Calculated properties

crystal, symmetry, system, method, mean atomic volume [A^3/atom]
ordered NiGe0.5Si0.5, P21/m, under an applied pressure of 5 GPa, PET-OMAD-S (machine-learned potential), 12.1
Al11RuTa4, C222, -, MACE-MPA-0 (machine-learned potential), 15.4